* clean InN(0001) with a 2×2 In-adatom reconstruction, reaction B(C2H5)3(g) → B(C2H5)2* + C2H5* (dissociative adsorption; B(C2H5)2 goes to the In adatom and C2H5 to the In rest atom) at an adatom and the nearest rest atom (bare In and bare In), 1.30 nm² cell: rev-vdW-DF2//r2SCAN+rVV10 (remark: r2SCAN+rVV10 missed its lab check on barriers; the path was followed in a higher electronic state) ΔE‡_rev 0.29 eV
* Si dangling bond back-bonded to three C atoms near the SiO2/4H-SiC(11-20) interface, 0.8 Å into the 4H-SiC from interface 1, total charge 0, reaction: Si-H + H′2 → Si-H′ + HH′: r²SCAN (remark: one path at one site in one model; an end point may not be fully relaxed; the path dips below its end; the products have a lower arrangement; the same calculation in HSE06 missed its lab check) energy of the transition state relative to the final state 2.51 eV, reaction energy 0.15 eV
* (101) face of α-cristobalite (SiO2) bearing 4.9 single silanols (≡Si–OH) per square nanometre, reaction Ge-O-H* + SiH3(NiPr2) → Ge-O-SiH3* + HNiPr2 (next cycle's ligand exchange; following O-H* + GeCl4 → O-GeCl3* + HCl and then O-GeCl3* + H2O → O-GeCl2(OH)* + HCl and then O-GeCl2(OH)* + H2O → O-GeCl(OH)2* + HCl and then O-GeCl(OH)2* + H2O → O-Ge(OH)3* + HCl; the grafted Ge is bonded to one O of the surface), 1.63 nm² cell: rev-vdW-DF2//r2SCAN+rVV10 (remark: r2SCAN+rVV10 missed its lab check on barriers; a higher saddle may lie on the way; the saddle covers only a later part of the step; the saddle covers only part of the step) E_a,rev (from adsorbed products) 0.40 eV
* Si(110) with H termination away from the reaction site, reaction BH3(g) → BH2* + H* (dissociative adsorption) at two bonded surface atoms (bare Si and bare Si), 1.25 nm² cell: HSE06-D3(BJ)//r2SCAN+rVV10 with a CCSD(T) cluster correction (remark: r2SCAN+rVV10 missed its lab check on barriers; a higher saddle may lie on the way; the saddle covers only a later part of the step; the saddle covers only part of the step) ΔE‡_rev 0.40 eV